Simulation summary

Q: What does PET-OMat-S (machine-learned potential) give for CrFe3 (R-3m)?
A: The formation enthalpy is 0.05 eV atom⁻¹.

Q: What does GAM give for BiAgNa₂S₄ (P4/n, No. 85) (P-4 order with 33% unlike pairs) (remark: doubtful: it includes the strain energy of another functional's geometry)?
A: The formation enthalpy is -0.25 eV atom⁻¹.

Task: estimate the LAK result for In₂AgNi₂Pd (Cmmm, No. 65) (remark: doubtful: it includes the strain energy of another functional's geometry).
Answer: formation enthalpy 0.01 eV atom⁻¹

Q: What does r2SCAN+rVV10 give for Al₂Cu₆CoRu₃ (Cm, No. 8) (remark: doubtful: it includes the strain energy of another functional's geometry)?
A: The formation enthalpy is -0.05 eV atom⁻¹.

Q: What does r²SCAN give for hexagonal Mn3Sn (P63/mmc)?
A: The formation enthalpy is -0.04 eV atom⁻¹.

Task: estimate the r²SCAN result for NbScY₂O₇ (Cmcm, No. 63).
Answer: formation enthalpy -3.55 eV atom⁻¹

Task: estimate the r²SCAN result for In₃CuCe₄ (P4/mmm, No. 123).
Answer: formation enthalpy -0.32 eV atom⁻¹

Q: What does r²SCAN give for TaYMgCaO₆ (F4̄3m, No. 216)?
A: The formation enthalpy is -3.22 eV atom⁻¹.

Q: What does HSE06+D3(BJ) give for C₂₆H₁₆Se₂ (P2/c, No. 13) (remark: doubtful: it includes the strain energy of another functional's geometry)?
A: The formation enthalpy is 0.05 eV atom⁻¹.

Task: estimate the GGA-PBEsol result for ordered Sb₂SSe₀.₅Te₁.₅ (Imm2, No. 44).
Answer: formation enthalpy 0.01 eV atom⁻¹

Task: estimate the r²SCAN result for PdRuHf₂P₂ (I4̄2d, No. 122).
Answer: formation enthalpy -0.87 eV atom⁻¹

Q: What does vdW-DF-cx give for Mg3Pd4Hg2 (P-3m1) (remark: doubtful: it includes the strain energy of another functional's geometry)?
A: The formation enthalpy is -0.57 eV atom⁻¹.

Q: What does r²SCAN give for W₃VS₇Te (P3m1, No. 156) (remark: doubtful: it includes the strain energy of another functional's geometry)?
A: The formation enthalpy is -0.79 eV atom⁻¹.

Q: What does r²SCAN give for Zn3Cu3S5Se (P1)?
A: The formation enthalpy is -0.55 eV atom⁻¹.

Task: estimate the RPA@r2SCAN result for NbMoS4 (R3m).
Answer: formation enthalpy -1.12 eV atom⁻¹

Q: What does r²SCAN give for Cu₃Pd₂ (I4/mmm, No. 139)?
A: The formation enthalpy is -0.12 eV atom⁻¹.

Task: estimate the r2SCAN+SOC result for TaAsSe (Immm, No. 71) (remark: doubtful: it includes the strain energy of another functional's geometry).
Answer: formation enthalpy -0.61 eV atom⁻¹

Task: estimate the r²SCAN result for Pd7PbP2 (I4/mmm).
Answer: formation enthalpy -0.45 eV atom⁻¹

Task: estimate the GGA-PBEsol result for NiRh₂ (C2/m, No. 12).
Answer: formation enthalpy 0.05 eV atom⁻¹

Task: estimate the SevenNet-0 (machine-learned potential) result for Zr6AuBi2 (P-62m).
Answer: formation enthalpy -0.35 eV atom⁻¹

Task: estimate the GAM result for Zn₃AsCl₃ (Pm, No. 6).
Answer: formation enthalpy -0.76 eV atom⁻¹

Task: estimate the r²SCAN result for CdSiSbAs (I2₁2₁2₁, No. 24).
Answer: formation enthalpy -0.07 eV atom⁻¹

Task: estimate the HSE result for Sr₂BaS₃ (C2/c, No. 15).
Answer: formation enthalpy -2.31 eV atom⁻¹

Q: What does r²SCAN give for AuRuP (F4̄3m, No. 216)?
A: The formation enthalpy is 0.04 eV atom⁻¹.